First-principles data

adsorbate-free Ru (0001) facet, surface Ru atom (bonded to H and 9 Ru; level with the adsorbate-free surface's top heavy atom; one of 4 alike) beside reacted SiH3 (split into SiH (on Ru) and 2 × H (on Ru)), surface concentration Γ = 0.99 nm⁻²
functional: r2SCAN+rVV10
remark: other products may be lower
bonded Ru–H distance: 1.88 Å
minimum bond distance r_min(Ru–Ru): 2.58 Å
max. Ru-Ru bond distance: 2.75 Å